Calculated properties

According to r²SCAN+rVV10, a tetragonal P4mm PbTiO₃(001) ferroelectric capacitor with Au(001) electrodes under short-circuit boundary conditions (16 cation planes thick, ending in TiO2 below and PbO above, fcc Au strained to fit the film, abrupt single-domain model, polarized toward the top interface, reached by spontaneous reversal from the opposite polarity, at the interface that the polarization points away from) (remark: not checked against measurements; the electrode is strained by up to 5.7%; the film reconstructed here) has a film–electrode spacing, measured from the outermost cations to the first electrode plane of 2.55 Å, a rumpling of the electrode's first atomic plane of 0.03 Å, a Bader charge per unit area of the electrode half nearer the interface of 1.68 e/nm², an average Bader charge of the film's outermost O atoms of -1.15 e and a maximum O–cation rumpling at the film's termination (positive for O outward) of 0.31 Å.
At the r²SCAN+rVV10 level, a TaC(001)/Pca2_1-Hf₀.₅Zr₀.₅O₂(001)/TaC(001) capacitor under short-circuit boundary conditions (8 cation planes thick, ordered alloy, rock-salt TaC strained to fit the film, abrupt single-domain model, polarization counted from cubic fluorite, at the interface that the polarization points toward) (remark: not checked against measurements; the electrode is strained by up to 5.3%) shows a film–electrode spacing, measured from the outermost cations to the first electrode plane of 2.53 Å, a rumpling of the electrode's first atomic plane of 0.23 Å, a Bader charge per unit area of the electrode half nearer the interface of -0.39 e/nm², an average Bader charge of the film's outermost O atoms of -1.34 e and a maximum O–cation rumpling at the film's termination (positive for O outward) of 0.54 Å.
According to r²SCAN+rVV10, a shorted capacitor of polar (Pca21) Hf0.5Zr0.5O2 (001) on Ti-ended TiN(111) and under RuAl(110) (8 cation planes thick, ordered alloy, rock-salt TiN and CsCl-type RuAl strained to fit the film, abrupt single-domain model, polarization counted from cubic fluorite, polarized toward the top interface, at the interface that the polarization points away from) (remark: not checked against measurements) has a film–electrode spacing, measured from the outermost cations to the first electrode plane of 2.80 Å, a rumpling of the electrode's first atomic plane of 0.15 Å, a Bader charge per unit area of the electrode half nearer the interface of 6.24 e/nm², an average Bader charge of the film's outermost O atoms of -1.40 e and a maximum O–cation rumpling at the film's termination (positive for O outward) of 1.70 Å.
According to r²SCAN+rVV10, the TiN/o-Hf₀.₅Zr₀.₅O₂/TiN stack in short circuit ((001)-oriented Pca2_1 film, Ti-terminated (111) electrodes) (8 cation planes thick, ordered alloy, rock-salt TiN strained to fit the film, single domain, polarization counted from cubic fluorite, with Si in place of all the outermost cations at its top interface, polarized away from the top interface, at the interface that the polarization points toward) (remark: not checked against measurements; an interface reacted; the film became distorted at an interface; the film reconstructed here) has a film–electrode spacing, measured from the outermost cations to the first electrode plane of 2.64 Å, a rumpling of the electrode's first atomic plane of 0.18 Å, a Bader charge per unit area of the electrode half nearer the interface of 5.94 e/nm², an average Bader charge of the film's outermost O atoms of -1.41 e and a maximum O–cation rumpling at the film's termination (positive for O outward) of 1.55 Å.
According to r²SCAN+rVV10, a wurtzite Al₀.₆₇Sc₀.₃₃N(0001) film sandwiched between two W(110) electrodes under short-circuit boundary conditions (8 cation planes thick, ordered alloy with zigzag chains of the rarer cation, bcc W strained to fit the film, abrupt single-domain model, with 1/3 N removed for each outermost cation at its top interface, polarized toward the top interface, at the interface that the polarization points toward) (remark: not checked against measurements) has a film–electrode spacing, measured from the outermost cations to the first electrode plane of 2.49 Å, a rumpling of the electrode's first atomic plane of 0.36 Å, a Bader charge per unit area of the electrode half nearer the interface of -4.59 e/nm², an average Bader charge of the film's outermost N atoms of -2.21 e and a maximum N–cation rumpling at the film's termination (positive for N outward) of -0.50 Å.
At the r²SCAN+rVV10 level, a wurtzite-type Zn₀.₆₇Mg₀.₃₃O(0001) capacitor with Hf-terminated HfN(111) electrodes at zero bias (8 cation planes thick, ordered alloy with zigzag chains of the rarer cation, rock-salt HfN strained to fit the film, single domain, at the interface that the polarization points toward) (remark: not checked against measurements; an interface reacted) shows a film–electrode spacing, measured from the outermost cations to the first electrode plane of 3.14 Å, a rumpling of the electrode's first atomic plane of 0.01 Å, a Bader charge per unit area of the electrode half nearer the interface of 12.13 e/nm², an average Bader charge of the film's outermost O atoms of -1.42 e and a maximum O–cation rumpling at the film's termination (positive for O outward) of 2.05 Å.